DFT results

[HSE06 hybrid DFT] Ir3PtPd3Al (C2/c, monoclinic): computed band gap = 0.0 eV
[r2SCAN+D3(BJ)] Ag2SnSbSe4 (P2/m, monoclinic), -3.6% biaxial strain in the (001) plane, other dimensions held: computed band gap = 0.0 eV
[GW (G₀W₀@r2SCAN)] pyrite-type GeN2: computed band gap = 4.1 eV
[HSE06 hybrid DFT] PtCuO2 (P2/m, monoclinic): computed band gap = 1.0 eV
[HSE06 hybrid DFT] NbN (Fm-3m), on the lattice of HfN: computed band gap = 0.0 eV [expt.: unstrained NbN (δ, cubic, Fm-3m): band gap 0 eV (a metal, no gap)]
[r2SCAN meta-GGA] Ta3CrAl2C2 (P3m1, trigonal), +3% biaxial strain in the (0001) plane, other dimensions held: computed band gap = 0.0 eV
[DFT-LDA] MgGa2HfO6 (R3, rhombohedral), +3% uniaxial strain along [0001], other dimensions held: computed band gap = 3.2 eV
[BEEF-vdW] MgHgZnCdS4 (Cm): computed band gap = 1.1 eV
[HISS] La4Sn3 (R-3, rhombohedral): computed band gap = 0.0 eV
[HSE06 hybrid DFT] Cs2UI6 (P-3m1, trigonal): computed band gap = 2.5 eV
[HSE06 hybrid DFT] ordered Hg0.75Zn0.25S (Amm2, orthorhombic), Ima2 order: computed band gap = 0.9 eV
[DFT (PBEsol)] Sr2SH2 (I4/mmm): computed band gap = 2.5 eV
[HSE06 hybrid DFT] CrB-type ScSi: computed band gap = 0.0 eV [expt.: band gap 0 eV (metallic, no gap)]
[PBE0-1/3] CrBr2 (C2/m): computed band gap = 4.9 eV
[HSE06 hybrid DFT] CeNiHg (P-62m, hexagonal): computed band gap = 0.0 eV
[r2SCAN+rVV10] HfTiCr4 (Pmma), -4.5% uniaxial strain along [100], other dimensions held: computed band gap = 0.0 eV